{"formula": "Si–Ge bond cleavage in Si(OH)3-GeH3 (a cluster model of SiGe) by HF in aqueous solution", "case": "3 further explicit waters, etchant at 1 mol/L, associative path", "xc": "LC-ωPBE-D3(BJ)/SMD//B3LYP-D4", "remark": "this method missed its lab check; the change with temperature is unreliable; ωB97M-V's barriers for Ge and SiGe are far above those from measured etch rates", "log10 of the pseudo-first-order Eyring rate constant per bond in s⁻¹ at 80 °C and 1 mol/L etchant": 0.6}
{"formula": "oxidation of the Si-Si bond in the silicon cluster model SiH2(OH)-SiH2OH by H2O2 in aqueous solution", "case": "3 further explicit waters, etchant at 1 mol/L, multistep oxidation", "xc": "LC-ωPBE-D3(BJ)/SMD//B3LYP-D4", "remark": "this method missed its lab check; the change with temperature is unreliable", "log10 of the pseudo-first-order Eyring rate constant per bond in s⁻¹ at 80 °C and 1 mol/L etchant": -4.9}
{"formula": "Si(GeH3)F2-H + OH⁻ (aqueous Si-H cleavage, SiGe cluster model)", "case": "3 further explicit waters, etchant at 1 mol/L, associative path", "xc": "PBE0-D3(BJ)/SMD//B3LYP-D4", "remark": "this method missed its lab check; the change with temperature is unreliable; another path, with a much lower barrier, may be taken instead", "log10 of the pseudo-first-order Eyring rate constant per bond in s⁻¹ at 80 °C and 1 mol/L etchant": 2.9}
{"formula": "the aqueous oxidation of the Si-Si bond of SiH2(SiH3)-SiH3 (a cluster model of silicon) by Br2", "case": "3 further explicit waters, etchant at 1 mol/L, one-step oxidation", "xc": "LC-ωPBE-D3(BJ)/SMD//B3LYP-D4", "remark": "this method missed its lab check; the change with temperature is unreliable; a lower path may exist", "log10 of the pseudo-first-order Eyring rate constant per bond in s⁻¹ at 80 °C and 1 mol/L etchant": -3.0}
{"formula": "Si–N bond cleavage in Si(CH3)(OH)2-NHSiH3 (a cluster model of SiCN) by H3PO4 in aqueous solution", "case": "3 further explicit waters, etchant at 1 mol/L, associative path", "xc": "PBE0-D3(BJ)/SMD//B3LYP-D4", "remark": "this method missed its lab check; the change with temperature is unreliable; ωB97M-V's Si-N barriers are far below those from measured etch rates", "log10 of the pseudo-first-order Eyring rate constant per bond in s⁻¹ at 80 °C and 1 mol/L etchant": 4.8, "log10 of the pseudo-first-order Eyring rate constant per bond in s⁻¹ at 160 °C and 1 mol/L etchant": 4.2}
{"formula": "aqueous cleavage of the Al-O bond of Al(OH)2(H2O)-OAl(OH)2(H2O) (a cluster model of Al2O3) by oxalic acid", "case": "3 further explicit waters, etchant at 1 mol/L, a path on which the metal first binds the new group", "xc": "r²SCAN-D4/SMD//B3LYP-D4", "remark": "this method missed its lab check; the change with temperature is unreliable; the metal has fewer neighbors than in many solids, so may react far more easily than its film; the metal may hold too few waters; ωB97M-V's barriers on metals are below measured ones; forms with a further bridge, which can be much lower, were left out", "log10 of the pseudo-first-order Eyring rate constant per bond in s⁻¹ at 80 °C and 1 mol/L etchant": 1.9}
{"formula": "the aqueous cleavage of the Ge-O bond of GeCl(OH)2-OGeH3 (a cluster model of GeO2) by H2O2 (keeping its O-O bond)", "case": "3 further explicit waters, etchant at 1 mol/L, associative path", "xc": "LC-ωPBE-D3(BJ)/SMD//B3LYP-D4", "remark": "this method missed its lab check; the change with temperature is unreliable", "log10 of the pseudo-first-order Eyring rate constant per bond in s⁻¹ at 80 °C and 1 mol/L etchant": 3.1}
{"formula": "F⁻-induced Si–N bond scission in Si(OH)3-NH2 (a cluster representing silicon nitride) in water", "case": "1 further explicit water, etchant at 1 mol/L, associative path", "xc": "PBE0-D3(BJ)/SMD//B3LYP-D4", "remark": "this method missed its lab check; the change with temperature is unreliable; with so few waters the separated reactants lie too high, so the etchant seems too reactive; ωB97M-V's Si-N barriers are far below those from measured etch rates", "log10 of the pseudo-first-order Eyring rate constant per bond in s⁻¹ at 80 °C and 1 mol/L etchant": 8.8}
{"formula": "Si–O bond cleavage by aqueous OH⁻ in the low-k organosilicate cluster model Si(CH3)2(OH)-OSiH3", "case": "3 further explicit waters, etchant at 1 mol/L, associative path", "xc": "DLPNO-CCSD(T)/CBS//B3LYP-D4 plus ωB97M-V/SMD solvation", "remark": "this method missed its lab check; the change with temperature is unreliable", "log10 of the pseudo-first-order Eyring rate constant per bond in s⁻¹ at 80 °C and 1 mol/L etchant": 2.0}
{"formula": "the aqueous oxidation of the Ge-Si bond of Ge(OH)2F-SiH3 (a cluster model of SiGe) by H2O2", "case": "3 further explicit waters, etchant at 1 mol/L, multistep oxidation", "xc": "LC-ωPBE-D3(BJ)/SMD//B3LYP-D4", "remark": "this method missed its lab check; the change with temperature is unreliable; ωB97M-V's barriers for Ge and SiGe are far above those from measured etch rates", "log10 of the pseudo-first-order Eyring rate constant per bond in s⁻¹ at 80 °C and 1 mol/L etchant": -3.5}
{"formula": "the aqueous cleavage of the Ge-H bond of GeH(GeH3)F-H (a cluster model of germanium) by HF2⁻", "case": "3 further explicit waters, etchant at 1 mol/L, direct path with no adduct", "xc": "PBE0-D3(BJ)/SMD//B3LYP-D4", "remark": "this method missed its lab check; the change with temperature is unreliable; ωB97M-V's barriers for Ge and SiGe are far above those from measured etch rates", "log10 of the pseudo-first-order Eyring rate constant per bond in s⁻¹ at 80 °C and 1 mol/L etchant": -6.9}
{"formula": "the aqueous cleavage of the Si-O bond of SiF3-OAs(OH)2 (a cluster model of arsenic-doped oxide) by F⁻", "case": "3 further explicit waters, etchant at 1 mol/L, associative path", "xc": "r²SCAN-D4/SMD//B3LYP-D4", "remark": "this method missed its lab check; the change with temperature is unreliable", "log10 of the pseudo-first-order Eyring rate constant per bond in s⁻¹ at 80 °C and 1 mol/L etchant": 8.7}
{"formula": "the aqueous cleavage of the Si-Br bond of Si(SiH3)3-Br (a cluster model of silicon after a halogen's etch) by HF", "case": "1 further explicit water, etchant at 1 mol/L, associative path", "xc": "PBE0-D3(BJ)/SMD//B3LYP-D4", "remark": "this method missed its lab check; the change with temperature is unreliable; rough, as its top isn't a saddle", "log10 of the pseudo-first-order Eyring rate constant per bond in s⁻¹ at 80 °C and 1 mol/L etchant": -2.5}
{"formula": "aqueous cleavage of the Hf-O bond of Hf(OH)3-OAl(OH)2(H2O) (a cluster model of doped or mixed HfO2) by F⁻", "case": "3 further explicit waters, etchant at 1 mol/L, a path on which the metal first binds the new group", "xc": "ωB97M-V/C-PCM//B3LYP-D4", "remark": "this method missed its lab check; the change with temperature is unreliable; the metal has fewer neighbors than in many solids, so may react far more easily than its film; the metal may hold too few waters; ωB97M-V's barriers on metals are below measured ones; forms with a further bridge, which can be much lower, were left out", "log10 of the pseudo-first-order Eyring rate constant per bond in s⁻¹ at 80 °C and 1 mol/L etchant": 2.1}
{"formula": "Ge-Ge bond cleavage in GeH(GeH3)2-GeH3 (a cluster model of germanium) by HF2⁻ in aqueous solution", "case": "3 further explicit waters, etchant at 1 mol/L, direct path with no adduct", "xc": "LC-ωPBE-D3(BJ)/SMD//B3LYP-D4", "remark": "this method missed its lab check; the change with temperature is unreliable; ωB97M-V's barriers for Ge and SiGe are far above those from measured etch rates", "log10 of the pseudo-first-order Eyring rate constant per bond in s⁻¹ at 80 °C and 1 mol/L etchant": -14.7}
{"formula": "aqueous cleavage of the Si-H bond of Si(OSiH3)(SiH3)2-H (a cluster model of silicon's native oxide) by F⁻", "case": "3 further explicit waters, etchant at 1 mol/L, associative path", "xc": "DLPNO-CCSD(T)/CBS//B3LYP-D4 plus ωB97M-V/SMD solvation", "remark": "this method missed its lab check; the change with temperature is unreliable", "log10 of the pseudo-first-order Eyring rate constant per bond in s⁻¹ at 80 °C and 1 mol/L etchant": -3.5}